Computed values

tetragonal Mg3Pd4Si [I4/mmm] | DFT (r2SCAN) | nearest neighbours (Mg–Pd) 2.62 Å | nearest neighbours (Pd–Si) 2.62 Å
NiPdF6 [Fm-3m] | r2SCAN+U | Neel temperature 75 K | mean field temperature 102 K | Curie Weiss temperature -125 K | magnon bandwidth 29 meV | fastest magnon speed 20 km/s; vs experimental value: NiPdF6 (LiSbF6 type, R-3): Curie-Weiss temperature 4 K
LiGa(PO4)F [P-1] | DFT (r2SCAN) | mean Bader charge (Li) 0.92 e | mean Bader charge (Ga) 2.16 e | mean Bader charge (P) 3.89 e | mean Bader charge (O) -1.54 e | mean Bader charge (F) -0.80 e
orthorhombic LiPuO3 [Pnma] | r2SCAN+U | nearest neighbours (Li–O) 1.95 Å | nearest neighbours (Pu–O) 2.07 Å
tetragonal ScHfSb [I4/mmm] | DFT (r2SCAN) | interband ε2 (3 eV) 13 | interband ε2 (5 eV) 9.8
cubic Cs2KTmF6 [Fm-3m] | DFT (r2SCAN) (remark: 4f levels left out) | computed band gap 7.62 eV
monoclinic Ta2PtSe2S4 [C2/m] | r2SCAN+rVV10 | band centre from the Fermi level (filled shells, S 3p) -3.73 eV
hexagonal Mo5N6 [P6_3/mcm] | DFT (r2SCAN) | electrons per atom (filled shells, Mo 4d) 4.3 | band centre from the Fermi level (filled shells, Mo 4d) -4.17 eV | electrons per atom (filled shells, N 2p) 4.0 | band centre from the Fermi level (filled shells, N 2p) -5.35 eV
orthorhombic Sr2ThH8 [Immm] | hybrid DFT (HSE06) | computed least direct gap 3.28 eV | computed band gap with spin-orbit coupling 2.41 eV | computed least direct gap with spin-orbit coupling 3.28 eV
monoclinic C7H5MnNO5 [P2_1/c] | r2SCAN+rVV10 | elastic constant (C46) 6.8 GPa
orthorhombic Y3Rh4Zn4 [Immm] | DFT (r2SCAN) | permittivity at 633 nm (ε1) -6.7 | permittivity at 633 nm (ε2) 29
rhombohedral EuNbF6 [R-3m] | DFT (r2SCAN) | mean Bader basin volume (Eu) 19.0 Å³ | mean Bader basin volume (Nb) 11.0 Å³ | mean Bader basin volume (F) 17.5 Å³
tetragonal MgPd4Ag3 [I4/mmm] | DFT (r2SCAN) | reflectance (450 nm) 53 % | reflectance (550 nm) 56 % | reflectance (633 nm) 59 % | reflectance (650 nm) 59 %
ScAl2Ge2 [P-3m1] | DFT (r2SCAN) | electrons per atom (filled shells, Sc 3d) 1.9 | band centre from the Fermi level (filled shells, Sc 3d) -2.55 eV | electrons per atom (filled shells, Al 3p) 1.9 | band centre from the Fermi level (filled shells, Al 3p) -5.46 eV | electrons per atom (filled shells, Ge 4s) 1.3 | band centre from the Fermi level (filled shells, Ge 4s) -9.72 eV
monoclinic Ag2HfAs2O6 [C2/m] | DFT (r2SCAN) | bulk modulus 50 GPa
orthorhombic MnRu6Ga5 [Cmmm] | DFT (r2SCAN) | electrons per atom (filled shells, Ga 4p) 2.1 | band centre from the Fermi level (filled shells, Ga 4p) -3.89 eV